Simulation summary

PBEsol predicts that the band of the rock of CH2 bonded to two Mo and O (mixed with the twist of CH2 bonded to two Mo and O; one mode per cell) at the reacting site after the step OMe* → H2C=O* + H* (earlier: OMe is adsorbed alone) on adsorbate-free Mo(110) (1.1 nm² cell) (remark: such values missed their lab check in r2SCAN+rVV10; the product may have lower forms) has a harmonic wavenumber of 576 cm-1.
r2SCAN+rVV10 predicts that the band of the O-H stretch of hydrogen-bonded OH bonded to two Hf (2 modes per cell) at the reacting site before the step O-H* + SiH3(NSi2H6) → O-SiH3* + disilazane on hydroxylated m-HfO2(-111) surface (OH coverage: 2.3 nm⁻² terminal, 2.3 nm⁻² bridging) (1.3 nm² cell) (remark: such values missed their lab check in r2SCAN+rVV10) has a harmonic wavenumber (intensity-weighted mean) of 3110 cm-1 and a harmonic wavenumber with D in place of H of 2269 cm-1.
r2SCAN+rVV10 gives the band of the O-H stretch of hydrogen-bonded OH bonded to Si (2 modes per cell) at the reacting site before the step Hf-O-H* + InMe3 → Hf-O-InMe2* + CH4 (earlier: HfCl4 binds at O-H and loses Cl as HCl, then H2O replaces the grafted group's Cl with OH, releasing HCl (three times)) on α-cristobalite SiO2(101) with a single-silanol density of 4.9 nm⁻² (1.6 nm² cell) (remark: such values missed their lab check in r2SCAN+rVV10) a harmonic wavenumber (intensity-weighted mean) of 3338 cm-1 and a harmonic wavenumber with D in place of H of 2438 cm-1.
r²SCAN gives Li on Ga's site next to Mn on Ga's site in wurtzite GaN in P63mc (charge 0, Cs symmetry, local vibrational mode: the 6th highest of 7, mostly of atoms other than the defect's Li, in a phonon gap) (remark: its lab check passed, but had no case like this) a harmonic wavenumber of 393 cm-1 and a harmonic wavenumber (¹⁵N in place of ¹⁴N at an N 2.21 Å from the defect's Li) of 384 cm-1.
PBEsol at r2SCAN's lattice gives a C atom occupying an As lattice site adjacent to a Si atom occupying a Ga lattice site in zinc-blende gallium arsenide (charge 0, C3v symmetry, local vibrational mode: the highest of 4, shared by the defect's C and Si) a harmonic wavenumber (64-site cell, one k-point) of 643 cm-1.
rev-vdW-DF2 predicts that the band of the scissor of CH2 bonded to C and three Ru (one mode per cell) at the reacting site before the step ZnEt* → Zn* + Et* (earlier: ZnEt2 dissociates at its bond to Et) on adsorbate-free Ru(0001) (1.0 nm² cell) (remark: such values missed their lab check in r2SCAN+rVV10) has a harmonic wavenumber of 1147 cm-1.
PBEsol gives the band of the symmetric Si-Cl stretch of Cl bonded to Si (mixed with the Si-Si stretch of SiH bonded to two Cl and Si; one mode per cell) at the reacting site after the step SiHCl3(g) → SiHCl2* + Cl* (at two neighbouring top atoms (bare Si and bare Si)) on otherwise H-terminated Si(111) (1.2 nm² cell) (remark: the product may have lower forms) a harmonic wavenumber of 530 cm-1.
PBEsol predicts that the band of the antisymmetric Hf-N stretch of NH2 bonded to Hf (mixed with the motion of the slab's own bonds; the higher in wavenumber of 2 such; one mode per cell) at the reacting site after the step N-H* + N-Hf(NH2)3* → (N)2Hf(NH2)2* + NH3 (earlier: HfCl4 binds at N-H and loses Cl as HCl, then NH3 replaces the grafted group's Cl with NH2, releasing HCl (three times)) on β-Si3N4(0001) with 6.0 NH2 and 6.0 NH per nm² (1.5 nm² cell) (remark: such values missed their lab check in r2SCAN+rVV10; the product may have lower forms; less sure, as it couples to atoms that were held) has a harmonic wavenumber of 543 cm-1.